Simulation summary

Calculations on LiBeN [P21/c] with GGA-PBE yield an elastic shear modulus of 75 GPa and an elastic modulus (E) of 180 GPa.
With r2SCAN meta-GGA, we obtain for LaAu2InSi [I4mm] an elastic shear modulus of 32.9 GPa.
Calculations on F₄ORbRu [P2₁/m] with r²SCAN+rVV10 yield an elastic shear modulus of 23 GPa and an elastic modulus (E) of 52 GPa.
With r2SCAN meta-GGA, we obtain for Au₄IrZn₅ [Amm2] an elastic shear modulus of 24 GPa and an elastic modulus (E) of 68 GPa.
Calculations on B₆TaTi₂ [P6/mmm] with GGA-PBE yield an elastic shear modulus of 244.9 GPa and an elastic modulus (E) of 565 GPa.
With r2SCAN meta-GGA, we obtain for BaHg₂ [P6/mmm] an elastic shear modulus of 6 GPa and an elastic modulus (E) of 17 GPa.
Calculations on BNbOsW [Cmc2₁] with r2SCAN meta-GGA yield an elastic shear modulus of 164 GPa and an elastic modulus (E) of 419 GPa.
With GGA-PBE, we obtain for Gd₂Pt₁₁ [P6/mmm] an elastic shear modulus of 69 GPa and an elastic modulus (E) of 185 GPa.
Calculations on WCrB4 [P6/mmm] with r2SCAN meta-GGA yield an elastic shear modulus of 192 GPa and an elastic modulus (E) of 466 GPa.
Calculations on Ca5Mn3Tc8O24 [R3] with r2SCAN meta-GGA yield an elastic shear modulus of 77 GPa and an elastic modulus (E) of 203 GPa.
Calculations on AgBiPb₂Se₄ [Cmmm] with r²SCAN+rVV10 yield an elastic shear modulus of 24 GPa and an elastic modulus (E) of 63 GPa.
With r²SCAN+rVV10, we obtain for AuBiLi₂ [F4̄3m] an elastic shear modulus of 15 GPa and an elastic modulus (E) of 41 GPa.
Calculations on beta-Cr₂N (spin-restricted) with r2SCAN meta-GGA yield an elastic shear modulus of 150 GPa and an elastic modulus (E) of 387 GPa. Experiment gives Cr2N (hexagonal, P-31m) a Young's modulus of 313.8 GPa.
With r²SCAN+rVV10, we obtain for CuF₄Ho [Cmmm] an elastic shear modulus of 52 GPa and an elastic modulus (E) of 134 GPa.
With r²SCAN+rVV10, we obtain for delafossite AgScO2 [R-3m] an elastic shear modulus of 38 GPa and an elastic modulus (E) of 105 GPa.
With r2SCAN meta-GGA, we obtain for AuHf₃ScZn [P4mm] an elastic shear modulus of 56 GPa and an elastic modulus (E) of 144 GPa.
Calculations on Br₃InK [P3̄] with r2SCAN meta-GGA yield an elastic shear modulus of 7 GPa and an elastic modulus (E) of 18 GPa.
With GGA-PBE, we obtain for CuTi [Pmma] an elastic shear modulus of 41 GPa and an elastic modulus (E) of 111 GPa. In the lab, CuTi (amorphous) shows a Young's modulus of 96.7 GPa (293 K).
Calculations on Ir₄V [I4/m] with GGA-PBE yield an elastic shear modulus of 186.6 GPa and an elastic modulus (E) of 469 GPa.
With r²SCAN+U, we obtain for Al₃FeO₆ [Pna2₁] an elastic shear modulus of 100.4 GPa and an elastic modulus (E) of 260 GPa.
With r2SCAN meta-GGA, we obtain for Au₂Ga₆Pd [I4/mmm] an elastic shear modulus of 18 GPa and an elastic modulus (E) of 50 GPa.
With r²SCAN+rVV10, we obtain for BiCaNa [P6̄2m] an elastic shear modulus of 23 GPa and an elastic modulus (E) of 56 GPa.
With r²SCAN+U, we obtain for O₆Pt₂Ti [P4₂/mnm] (spin-restricted) an elastic shear modulus of 85.1 GPa and an elastic modulus (E) of 230 GPa.
With r²SCAN+rVV10, we obtain for GeO₂ [P4₁2₁2] an elastic shear modulus of 26 GPa and an elastic modulus (E) of 56 GPa. Experimentally, GeO2 (amorphous, glass) has a Young's modulus of 43.3 GPa. Experimentally, GeO2 (amorphous, vitreous) has a shear modulus of 18.9 GPa (77 K).
Calculations on KNaPrTaO5 [P4/nmm] with r²SCAN+rVV10 yield an elastic shear modulus of 40 GPa and an elastic modulus (E) of 105 GPa.
Calculations on NbCo2Al5 [I4/mmm] with r2SCAN meta-GGA yield an elastic shear modulus of 117.7 GPa and an elastic modulus (E) of 283 GPa.
Calculations on OsSbTa [F4̄3m] with r2SCAN meta-GGA yield an elastic shear modulus of 84 GPa and an elastic modulus (E) of 221 GPa.
Calculations on Al₂BeO₆V [P1̄] with r²SCAN+U yield an elastic shear modulus of 112 GPa and an elastic modulus (E) of 284 GPa.
Calculations on Hf2NiP2 [P63/mmc] with r2SCAN meta-GGA yield an elastic shear modulus of 95.3 GPa and an elastic modulus (E) of 243 GPa.
Calculations on HInLu₂ [I4̄m2] with r2SCAN meta-GGA yield an elastic shear modulus of 40.7 GPa and an elastic modulus (E) of 102 GPa.
Calculations on EuN₂Si [P2₁/c] with GGA-PBE yield an elastic shear modulus of 33 GPa and an elastic modulus (E) of 88 GPa.
With r²SCAN+rVV10, we obtain for orthorhombic LiO₂ an elastic shear modulus of 41 GPa and an elastic modulus (E) of 100 GPa.